Computed values

1. CaLa2N in P-3m1: r²SCAN+rVV10 principal EFG component V_zz at the Ca site -1.56 ×10²¹ V/m², (V_xx − V_yy)/V_zz at the Ca site 0.00, size of the Ca NMR quadrupolar coupling C_Q 1.54 MHz, position of the highest-frequency peak in the calcium NQR spectrum 0.330 MHz, principal EFG component V_zz at the La site -2.66 ×10²¹ V/m², (V_xx − V_yy)/V_zz at the La site 0.00
2. InCl in Cmcm: r²SCAN+rVV10 principal EFG component V_zz at the In site -6.66 ×10²¹ V/m², (V_xx − V_yy)/V_zz at the In site 0.62, size of the In NMR quadrupolar coupling C_Q 124 MHz, position of the highest-frequency peak in the indium NQR spectrum 20.0 MHz, principal EFG component V_zz at the Cl site -0.91 ×10²¹ V/m², (V_xx − V_yy)/V_zz at the Cl site 0.69
3. K₂O₃Zn₂ in P2₁/c, No. 14: r2SCAN meta-GGA principal EFG component V_zz at the K site 4.48 ×10²¹ V/m², (V_xx − V_yy)/V_zz at the K site 0.71, size of the K NMR quadrupolar coupling C_Q 6.52 MHz, position of the highest-frequency peak in the potassium NQR spectrum 3.52 MHz, principal EFG component V_zz at the Zn site 4.95 ×10²¹ V/m², (V_xx − V_yy)/V_zz at the Zn site 0.21
4. CaCrF₆K in P3̄1c, No. 163: r²SCAN+U principal EFG component V_zz at the F site 7.46 ×10²¹ V/m², (V_xx − V_yy)/V_zz at the F site 0.23